DFT results

In4Te2SeS [Fmm2] (at 4 gigapascals) was studied in DFT (PBEsol), where its cell volume per atom equals 24.9 Å^3/atom.
Within MACE-MPA-0 (machine-learned potential), HfSn3O8 [Pmmm] is found to have a formation energy from the elements of -2.10 eV/atom.